pristine monoclinic HfO₂(001), O atom (bonded to C, and to 2 Hf of the surface) of intact adsorbed CoCp(CO)2, at a coverage of 0.95/nm²; r2SCAN on r2SCAN+rVV10 geometries (remark: the surface is metastable, as it has a lower form; a bond of the surface opens); Bader effective charge of oxygen in the ground state -1.27 e